Calculated properties

At the HSE06 level, K on Ta's site in Ta3N5 [Cmcm] (on the 8f site with 6 N neighbours at a mean 2.09 Å) shows an E(+4/+2) - E_VBM of 0.35 eV, an E_CBM - E(+4/+2) of 1.92 eV, an E(+2/-2) - E_VBM of 1.40 eV, an E_CBM - E(+2/-2) of 0.87 eV, an E(-2/-4) - E_VBM of 1.95 eV and an E_CBM - E(-2/-4) of 0.32 eV.

According to r2SCAN on PBEsol geometries, amorphous Ta45Al30N25 (melt-quenched) (remark: a learned potential made the glass) has an approximate Ta share of the PDOS at EF of 88 %, an approximate Al share of the PDOS at EF of 5 % and an approximate N share of the PDOS at EF of 6 %.

According to HSE06 ΔSCF on r2SCAN+rVV10 geometries, an O atom (bonded to Mo, and to In of the surface) of intact adsorbed MoO2Cl2 on bare bixbyite In2O3(111) (coverage 0.56 per nm²) (remark: its lab check passed, but had no case like this; at best metastable, as a reacted form is lower; less sure, as electrons probably drifted into a level that the hole pulls down) has an O 1s BE (vs. E_vac of the adsorbate-free surface, one-point calibration to experiment) of 536.54 eV and a binding energy offset of the oxygen 1s photoemission peak from the substrate's own peak of 1.63 eV.

According to r2SCAN, an In atom (bonded to 6 O; 3.23 Å from the defect) at an O vacancy holding one H (charge -1; as H on metal; the missing O was bonded to 2 Ga; nearest metals Ga at 1.4 Å, Ga at 1.7 Å, Ga at 2.6 Å, In at 2.9 Å and In at 3.5 Å) in amorphous In-Ga oxide (In:Ga = 1:2) (remark: such values missed their lab check, which had only other elements; a learned potential made the glass; metals trap two of the electrons, and in HSE06 such forms are almost never as stable as charge +1) has an indium-115 quadrupolar coupling C_Q of 242 MHz and a quadrupolar asymmetry parameter ηQ of 0.37.

At the level of a mean-field microkinetic model on optB88-vdW//rev-vdW-DF2 (worse than guessing on published processes), thermal atomic layer deposition of iridium on Ir(100) with Ir(MeCp)(cod) as precursor and NH3 as co-reactant (doses: 10 Pa for 2 s then 100 Pa for 10 s, with 5 s purges, cod: 1,5-cyclooctadiene) (remark: this model missed its lab check; the model has no sink for the precursor's carbon, so any that stays limits growth; near this end, the cycles swing, perhaps falsely, and their mean is taken) shows a lowest deposition temperature within the ALD window, scanned from 50 to 400 °C of 375 °C.

According to r2SCAN+rVV10//rev-vdW-DF2, AlH3(N(CH3)3) adsorbed on Al-terminated RuAl(100) precovered with 2.5 Me-amd per nm² (1.61 nm² cell, Me-amd: N,N'-dimethylacetamidinate) (remark: the same calculation in rev-vdW-DF2 missed its lab check on clean surfaces; the clean surface's cell may differ in width) has an E_ads − E_ads(clean surface), positive if weaker of 0.55 eV.

At the r2SCAN ΔSCF level, a Zn atom (neighbours O at 1.92, 2.01 and 2.02 Å; H at 1.74 Å; nearest metal Zn at 2.60 Å; 1.74 Å from the defect) at an O vacancy holding one H (charge -1; as H on metal; the missing O was bonded to 1 Ga and 3 Zn; nearest metals Zn at 1.3 Å, Ga at 1.7 Å, Zn at 2.0 Å, Zn at 2.1 Å and Zn at 3.2 Å) in amorphous Ga-Zn oxide (Ga:Zn = 1:2) (remark: not checked against measurements; a learned potential made the glass; it may ionize in a larger cell; metals trap two of the electrons, and in HSE06 such forms are almost never as stable as charge +1; without the cell's charged background, about 0.2 eV higher per unit of positive charge) shows a Zn 2p chemical shift in binding energy, referenced to the average of all Zn sites in the defect-free film of -0.14 eV.

At the r2SCAN level, the bcc Mo Σ19 (116)[1-10] symmetric tilt grain boundary containing Y (Mo substitutional site, 2.1 Å off the boundary plane, 1 solute/0.61 nm²) (remark: this method missed its lab check) shows an impurity segregation energy with respect to the substitutional position in bulk Mo (negative = attractive) of -2.23 eV.

At the HSE06 level, the S-Cd pair (S_N–Cd_Ga) in wurtzite gallium mononitride (charge +1, spin 1/2, about C1 symmetry, nucleus: Ga with 4 N at 1.93 to 1.95 Å, 1.95 Å from the atom with the most spin, the higher in isotropic coupling's size of 2 such) shows an e²qQ/h for ⁶⁹Ga of 12.2 MHz, an electric field gradient asymmetry parameter of 0.61, an integrated spin magnetization in the atom's Voronoi volume of -0.007 electrons, a s-projected spin magnetization within the atom's PAW sphere of -0.005 electrons, a Np↑ − Np↓ in the atom's PAW sphere of -0.008 electrons and a d-projected spin magnetization within the atom's PAW sphere of 0.008 electrons.

At the transition-state theory on PBEsol with r2SCAN+rVV10's prefactor level, a single Pd adatom on Au(100) (remark: the same calculation in r2SCAN+rVV10 missed its lab check on barriers; the prefactor is assumed, and may be tenfold off) shows an atomic exchange rate per path, adatom with surface atom, at 25 °C of 270000 s⁻¹, an atomic exchange rate per path, adatom with surface atom, at 100 °C of 7e+06 s⁻¹, an atomic exchange rate per path, adatom with surface atom, at 250 °C of 2.9e+08 s⁻¹ and an atomic exchange rate per path, adatom with surface atom, at 400 °C of 2.3e+09 s⁻¹.

At the PBEsol on r2SCAN geometries level, an Na atom occupying an Hf site in amorphous Hf41Si11N48 (sample mean, one value per site) (remark: not checked against measurements; a learned potential made the glass; sites were chosen for an easy hop of the host's atom) shows a binding energy to a neighboring Hf vacancy (positive = attractive) of -0.26 eV.

According to HSE06, an Ag-on-Zr substitution (Ag_Zr) in monoclinic zirconium(IV) oxide (spin-polarized, total moment 0 μB at charge state +1 and 1 μB at charge state 0) (remark: the same atoms are lower as another defect; the spin is unsure; one charge is never the lowest (negative U); one vibration describes it poorly; such values missed their lab check) has an effective vibrational energy ħΩ of the charge +1 state along the +1/0 configuration coordinate of 88 meV, an electron–phonon coupling strength (Huang–Rhys factor) in charge state 0, from the geometry of charge state +1 of 37 and an effective vibrational energy ħΩ of the charge 0 state along the +1/0 configuration coordinate of 30 meV.

At the LAK on r2SCAN geometries level, an In atom (bonded to 6 O at 2.08 to 2.32 Å) in non-crystalline In-Zn oxide of metal composition In:Zn = 1:1 (melt-quench model no. 5, without defects) (remark: such values missed their lab check, which had only other elements; a learned potential made the glass) shows an indium-115 quadrupolar coupling C_Q of -179 MHz.

At the PBEsol level, tantalum at the Σ5 (310)[001] symmetric tilt grain boundary in bcc tungsten (one impurity atom per 0.79 nm²) (remark: the same calculation in r2SCAN missed its lab check) shows a lowest segregation energy, referenced to a substitutional site in bulk W (negative values favour segregation) of -0.12 eV.

At the r2SCAN+rVV10 level, the band of the C-C stretch of CH3 bonded to C (mixed with the N-C stretch of CH2 bonded to C and N; the lower in wavenumber of 2 such; one mode per cell) at the reacting site after the step O-H* + Hf(NEtMe)4 → O-Hf(NEtMe)3* + HNEtMe on hydroxylated α-cristobalite SiO2(101) (single silanols, 4.9 OH/nm²) (cell covering 1.6 square nanometres) (remark: not checked against measurements; the product may have lower forms) shows an infrared intensity I⊥ (per cell, field perpendicular to the surface plane) of 2.5 km/mol.

At the r2SCAN+rVV10 on r2SCAN geometries level, one impact of a neutral 50 eV Ar atom on bare monoclinic HfO2(-111) (incident at 30° from the normal, on a line that passes 1.97 Å from O 1.0 Å below the top and 0.48 Å from Hf 1.5 Å below the top, slab at 0 K, at the moment of the greatest force on the projectile) (remark: not checked against measurements; one trajectory, not a mean) shows a PE vs. resting slab + distant projectile of 34.91 eV.